Q: What does r2SCAN+rVV10 with independent particles and HSE06's gap give for Ba₆PdTi₂O₁₁ (Immm)?
A: The Abbe number is 22.6, the difference in optical absorption threshold between polarizations is 0.19 eV, the independent-particle electronic dielectric constant is 4.55, the maximum theoretical power conversion efficiency (PCE) of a solar absorber layer 500 nm thick is 0.1 % and the absorption coefficient at 589 nm is 0.00 per μm.